Simulation summary

An isolated sheet of monoclinic AuI (C2/m, No. 12) (2 layers) was studied in rVV10, where its ionisation energy equals 4.89 eV. Within DFT (LDA), the (11-20) face of rhombohedral Ge5SSe3Te (R3m, No. 160) (7.9 Å film) is found to have an ionisation energy of 5.10 eV.